HSE06 (relaxed in HSE06) predicts that an interstitial O₂ molecule in a-InGaO with In:Ga = 3:1 (at the edge of a void, where it stays an S = 1 O₂ molecule at net charge 0, neither O attached to a metal atom) (remark: a learned potential made the glass; not checked against measurements, and a related check on crystals missed; one site in one model) has a transition level below conduction band (0/-1) of 0.45 eV and a transition level below conduction band (-1/-2) of 0.22 eV.

r²SCAN gives interstitial H in amorphous In-W oxide (In:W = 14:1) (156-atom sample no. 3) (remark: a learned potential made the glass; not checked against measurements; the RPA puts such levels lower in energy; the trap may ionise in a larger cell) a transition level below conduction band (+1/-1, between each charge's most stable site) of -1.09 eV.

HSE06 (relaxed in HSE06) predicts that interstitial O in amorphous InGaZnO4 (cooled at 270 K/ps) (at a site where it rests at charge 0 as a peroxide ion, with O bonded to Ga at 1.98 Å, Ga at 2.12 Å, and O bonded to In at 2.09 Å, In at 2.22 Å) (remark: a learned potential made the glass; not checked against measurements, and a related check on crystals missed; one site in one model; includes a lasting rearrangement of the glass; a lower form of another sort isn't counted) has a transition level below conduction band (-1/-2) of 1.91 eV and a transition level above valence band (-1/-2) of 0.49 eV.

HSE06 predicts that interstitial H in amorphous In-Ge-O with an In/Ge atomic ratio of 5/1 (mean across samples) (remark: a learned potential made the glass; not checked against measurements; the RPA puts such levels lower in energy; some of its traps are shallow in r2SCAN, and may ionise in a larger cell) has a transition level below conduction band (+1/-1, between each charge's most stable site) of -0.81 eV.

HSE06 predicts that interstitial H in amorphous Sn-Zn-O with an Sn/Zn atomic ratio of 1/1 (sample #2, 155 atoms) (remark: a learned potential made the glass; not checked against measurements; the RPA puts such levels lower in energy; corrected for the glass's own relaxation) has a transition level below conduction band (+1/-1, between each charge's most stable site, counting only the hydride at -1) of -0.94 eV.

HSE06 gives interstitial hydrogen in amorphous indium tin zinc oxide (In:Sn:Zn = 4:1:1) (sample #3, 150 atoms) (remark: a learned potential made the glass; not checked against measurements; the RPA puts such levels lower in energy) a transition level below conduction band (+1/-1, between each charge's most stable site, counting only the hydride at -1) of -1.42 eV and a transition level below conduction band (+1/-1, between each charge's most stable site) of -1.11 eV.

HSE06 gives interstitial O in amorphous In-Ga-Zn oxide (In:Ga:Zn = 1:3:2) (at a site where it rests at charge 0 as a peroxide ion, with O bonded to Ga at 1.88 Å, Zn at 2.05 Å, and O bonded to Zn at 2.13 Å, In at 2.21 Å) (remark: a learned potential made the glass; not checked against measurements, and a related check on crystals missed; a single hole may be bound too weakly; one site in one model; includes a lasting rearrangement of the glass) a transition level below conduction band (0/-1) of 0.64 eV, a transition level below conduction band (-1/-2) of 1.53 eV, a transition level above valence band (0/-1) of 2.18 eV and a transition level above valence band (-1/-2) of 1.28 eV.

HISS predicts that interstitial hydrogen in amorphous aluminum tin zinc oxide (Al:Sn:Zn = 1:2:4) (mean value over the sites) (remark: a learned potential made the glass; not checked against measurements; some of its traps are shallow in r2SCAN, and may ionise in a larger cell) has a transition level below conduction band (+1/-1) of 0.05 eV.

r²SCAN gives interstitial O in amorphous Ga-Zn-O with an Ga/Zn atomic ratio of 5/1 (site whose relaxed q = 0 state is a peroxy group, bonds in Å: first O to Ga 1.98 and Zn 2.02, second O to Ga 1.89 and Zn 2.06) (remark: a learned potential made the glass; not checked against measurements, and a related check on crystals missed; the RPA puts such levels lower in energy; one site in one model; includes a lasting rearrangement of the glass) a transition level below conduction band (0/-2) of 1.37 eV.

r²SCAN gives V_O in a-In-Ga-Mg-O (In:Ga:Mg = 1:1:1) (mean value over the sites) (remark: a learned potential made the glass; not checked against measurements; the RPA puts such levels lower in energy; at some sites another trap is over 1 eV lower) a transition level below conduction band (+2/0) of 0.13 eV, a transition level below conduction band (+2/0, after any downhill hop at each charge) of 0.02 eV and a transition level below conduction band (+2/0, with both charges kept at one site) of 0.27 eV.

DD-RSH-CAM gives substitutional Ti on the Li site (Ti_Li) in ferroelectric lithium niobate (remark: less sure for a partly filled d or f shell; a charge may not be stable; this method missed its lab check) a transition level below conduction band (+2/+1) of 0.96 eV and a transition level below conduction band (+1/0) of 0.96 eV.

HISS gives an interstitial O₂ molecule in a-GaZnO with Ga:Zn = 1:1 (adjacent to a void, where the 0 charge state is a spin-triplet O₂ molecule with one O coordinated to Zn at 2.33 Å and the other to no cation) (remark: a learned potential made the glass; not checked against measurements, and a related check on crystals missed; one site in one model; includes a lasting rearrangement of the glass) a transition level below conduction band (0/-2) of 1.63 eV and a transition level below conduction band (-1/-2) of 1.27 eV.

HSE06 predicts that V_O in a-In-Al-Zn-O (In:Al:Zn = 3:1:2) (mean value over the sites) (remark: a learned potential made the glass; not checked against measurements; the RPA puts such levels lower in energy; some of its traps are shallow in r2SCAN, and may ionise in a larger cell) has a transition level below conduction band (+2/0) of -0.27 eV, a transition level below conduction band (+2/0, after any downhill hop at each charge) of -0.44 eV and a transition level below conduction band (+2/0, with both charges kept at one site) of -0.06 eV.

DD-PBE0 predicts that interstitial hydrogen in amorphous indium tin zinc oxide (In:Sn:Zn = 1:1:1) (mean value over the sites) (remark: a learned potential made the glass; not checked against measurements) has a transition level below conduction band (+1/-1, counting only the hydride at -1) of -0.91 eV.

HSE06 predicts that oxygen vacancy in amorphous Sn–Zn–O (Sn:Zn = 2:1) (averaged over 4 O sites, each coordinated by 3 Sn) (remark: a learned potential made the glass; not checked against measurements; the RPA puts such levels lower in energy; some of its traps are shallow in r2SCAN, and may ionise in a larger cell) has a transition level below conduction band (+2/0) of -0.17 eV and a transition level below conduction band (+2/0, after any downhill hop at each charge) of -0.49 eV.

HSE06 gives a-InGaZnO (In:Ga:Zn = 1:1:4) with one O atom replaced by F (where the host O had one 1.82 Å bond to Ga and two bonds to Zn of 1.90 and 1.94 Å) (remark: a learned potential made the glass; not checked against measurements; one site in one model; one of its charges may have a lower form) a transition level below conduction band (+1/-1) of -0.47 eV.